compound  space group  system  functional  result
HfVGe  P4/nmm  -  PET-MAD-S 1.6 (machine-learned potential)  formation enthalpy -0.68 eV per atom
(110) tetragonal intermetallic AuAg₄ surface  I4/mmm  4.1 Å thick  r²SCAN+SOC  theoretical energy gap 0.00 eV